Calculations on orthorhombic Al2GaBNP3 in Amm2, No. 38 with DFT-PBE yield a calculated HOMO-LUMO energy gap ΔEHL of 0.000 eV. Calculations on a B2 CoFe(110) slab in Pm-3m, No. 221 (10.1 Å thick film) with DFT (LDA) (remark: doubtful: it includes the strain energy of another functional's geometry) yield a γ_surf of 2.8 J m⁻². Calculations on an orthorhombic ordered ZnS0.4Se0.4Te0.2(100) slab in Imm2, No. 44 (4.0 Å thick film) with DFT-PBEsol yield a mean nearest-neighbour distance of 2.316 angstrom, a slab thickness d between the centres of the outermost atoms of 3.478 angstrom and a shortest nearest-neighbor distance of 2.235 angstrom. With PBE+D3(BJ), we obtain for I_Se (site 1 of 4) in trigonal ordered W0.5Mo0.5SSe in P3m1, No. 156 (site fraction 1/12) a substitution energy E_sub of 1.4 eV. With DFT-PBEsol, we obtain for the (11-20) surface of 2H-CuAlO2 in P63/mmc (5.7 Å film) an ionization energy of 4.8 eV. Calculations on Sn substituting for Al (site 3 of 3) in Mg2GaAl3O8 in P1 (1 in 6) with MS2 yield a calculated largest Eg near the Fermi energy of 2.211 eV and a calculated HOMO-LUMO energy gap ΔEHL of 0.000 eV. With PBE+D3(BJ), we obtain for a sheet of PbO an E_vac − E_CBM of 2.0 eV. With DFT-r2SCAN, we obtain for a tetragonal ThRu2Ge2(100) slab in I4/mmm, No. 139 (8.5 Å thick film) a mean nearest-neighbour distance of 2.547 angstrom, a slab thickness d between the centres of the outermost atoms of 6.735 angstrom and a shortest nearest-neighbor distance of 2.377 angstrom. Calculations on orthorhombic Na2In3Sn2Pb in Pmmm, No. 47 with PBE+D3(BJ) yield an electronic density of states near the Fermi level (within about 0.4 eV) of 0.481 states/eV per atom. When bulk Si3N4 (amorphous) is measured, the band gap is 5.0 eV (298 K). With HSE06@PBE, we obtain for a β-trisilicon tetranitride(0001) slab (7.3 Å thick film) a calculated energy gap of 3.4 eV. With r²SCAN+D3(BJ), we obtain for La3LuO6 in Cm a calculated Eg^dir of 4.333 eV. With DFT-PBEsol, we obtain for monoclinic Li2CS3 in C2/c, No. 15 a density ρ of 1.771 g/cm3, a mean nearest-neighbour distance of 1.929 angstrom, a cell length a of 10.34 angstrom, a lattice parameter b of 6.120 angstrom, a unit-cell parameter c of 7.599 angstrom and an interaxial angle β in the conventional cell of 107.8 °.